{"formula": "rutile TiO2 with 2 Y_Ti and 1 V_O per 8-f.u. cell", "case": "lowest arrangement found, (110) film clamped to the lattice of IrO2, space group P1, the ideal rutile cell's axes a ≤ b, single domain at 0 K and fixed strain", "xc": "DFT (LDA)", "remark": "the same calculation in r2SCAN+rVV10 missed its lab check; the rutile cell is partly reconstructed; functionals disagree on how polar it is; for one orientation of the dopants; the cell is polar, so this may be a frozen ferroelectric's response; undoped rutile TiO2 comes out much too soft", "average static dielectric constant": 33.0, "total (electronic + ionic) out-of-plane dielectric constant": 17.0, "static ε_r (E ∥ a)": 28.2, "zero-frequency dielectric constant for E ∥ b": 32.1, "static dielectric tensor component ε_cc": 38.5}
{"formula": "anatase TiO2", "sg": "I41/amd", "case": "interstitial Cl", "xc": "r²SCAN with HSE06 band edges", "remark": "a lower state may be missing; a further charge may be stable", "highest thermodynamically stable charge state [e]": 3, "lower limit of the stable charge states [e]": -1}
{"formula": "PH3 adsorbed on Si-terminated tetragonal MoSi2(112)", "xc": "RPBE//rev-vdW-DF2", "remark": "the same calculation in rev-vdW-DF2 missed its lab check on binding energies", "adsorption Gibbs free energy ΔG_ads(T, p) at T = 200 °C and p = 10 Pa, harmonic approximation [eV]": 0.88, "adsorption Gibbs free energy ΔG_ads(T, p) at T = 300 °C and p = 10 Pa, harmonic approximation [eV]": 1.09, "adsorption Gibbs free energy ΔG_ads(T, p) at T = 400 °C and p = 10 Pa, harmonic approximation [eV]": 1.31}
{"formula": "interstitial H near the interface of Al2O3 on GaN(0001)", "case": "3.7 Å into the amorphous Al2O3 from interface 1, the Ga face, (0001), of GaN against Al2O3, bonded to 1 O at charge +1, bonded to 2 Al at charge -1", "xc": "DFT-HSE06", "remark": "one site in one model; one charge is only metastable; its depth differs with its charge; this method missed its lab check", "+1/0 CTL relative to the GaN VBM [eV]": 4.59, "E_C − E_t (+1/0, GaN) [eV]": -1.38, "E_t − E_v (+1/0), a-Al2O3 [eV]": 5.40, "E_CBM(a-Al2O3) − ε(+1/0) [eV]": 0.03}
{"formula": "am-Ga2O3", "case": "Ga atom (neighbours O at 1.87, 1.92, 1.92, 1.94 and 1.96 Å; nearest metal Ga at 2.84 Å; 4.3 Å from the defect) at interstitial H (charge 0; as a hydroxyl; nearest metals Ga at 2.1 Å, Ga at 2.4 Å, Ga at 2.6 Å, Ga at 2.9 Å and Ga at 3.4 Å)", "xc": "DFT-r2SCAN", "remark": "a learned potential made the glass; this form is never the stable one in HSE06", "integrated s spin density within the atom's PAW sphere [electrons]": 0.002, "spin-up minus spin-down p occupancy of the atom's PAW sphere [electrons]": 0.000, "d-orbital spin population in the atom's PAW sphere [electrons]": 0.001}
{"formula": "gas-phase reaction Nb(OEt)5 → NbH(OEt)4 + MeCHO", "xc": "transition-state theory on ωB97M(2)//PBE0-D3(BJ)", "remark": "not checked against measurements; the saddle lies below the separated products", "log10 k_uni (s⁻¹) in the high-pressure limit at 200 °C": -5.7, "log10 k_uni (s⁻¹) in the high-pressure limit at 300 °C": -2.4, "log10 k_uni (s⁻¹) in the high-pressure limit at 400 °C": 0.0}
{"formula": "gaseous Pt(CO)3(PH3)", "case": "name: tricarbonyl(phosphine)platinum", "xc": "binary-encounter-Bethe (BEB) theory on Hartree-Fock orbitals with an ωB97M-V threshold", "remark": "not checked against measurements; Hartree-Fock's electronic state may differ from DFT's", "total cross section for ionization by electron impact at 70 eV [Å²]": 17.3, "total cross section for ionization by electron impact at 100 eV [Å²]": 17.3, "total cross section for ionization by electron impact at 200 eV [Å²]": 14.4, "total cross section for ionization by electron impact at 500 eV [Å²]": 8.78, "total cross section for ionization by electron impact at 1000 eV [Å²]": 5.41}
{"formula": "the gas-phase ligand exchange ZnCl2 + SiH2Cl2 → ZnHCl + SiHCl3", "xc": "ωB97M-V//ωB97X-D3(BJ)", "remark": "not checked against measurements", "ΔH‡(298 K) relative to separated reactants on the singlet surface [kJ/mol]": 85.2}
{"formula": "amorphous In-Ga oxide (In:Ga = 3:1)", "case": "In atom (bonded to 6 O at 2.15 to 2.47 Å), defect-free, quenched sample 1", "xc": "r²SCAN with semicore states", "remark": "such values missed their lab check, which had only other elements; a learned potential made the glass", "QCC C_Q for In-115 [MHz]": 231}
{"formula": "monoclinic hafnium dioxide", "case": "Mo in an interstitial position (Mo(i)), charge +1, spin 1/2, about C1 symmetry, nucleus: O with 3 Hf at 2.12 to 2.21 Å and 1 Mo at 2.15 Å, 2.15 Å from the atom with the most spin", "xc": "DD-PBE0 on HSE06 geometries", "a_iso(¹⁷O) [MHz]": -0.19, "¹⁷O anisotropic HFCC A_aniso (A∥ = A_iso + 2A_aniso) [MHz]": -3.34, "¹⁷O quadrupole coupling constant [MHz]": -2.44, "integrated spin magnetization in the atom's Voronoi volume [electrons]": 0.024}
{"formula": "amorphous phase of In-Ga-Zn-O with 4:1:1 cation stoichiometry", "case": "In atom (bonded to 5 O and 1 H; to 6 O without the defect; 2.30 Å from the defect) at an O vacancy holding one H (charge +1; as H on metal; the missing O was bonded to 4 In; nearest metals In at 2.0 Å, In at 2.3 Å, In at 2.6 Å, In at 2.6 Å and In at 3.5 Å)", "xc": "DFT-r2SCAN", "remark": "such values missed their lab check, which had only other elements; a learned potential made the glass", "QCC C_Q for In-115 [MHz]": 122, "asymmetry parameter η of the electric field gradient tensor": 0.42}
{"formula": "dissociation of adsorbed CCCC into 2 adsorbed C2 on the Si-terminated NbSi2(10-12) surface", "xc": "optB88-vdW//rev-vdW-DF2", "remark": "not checked against measurements", "ΔE of reaction with adsorbates at infinite separation [eV]": 1.01}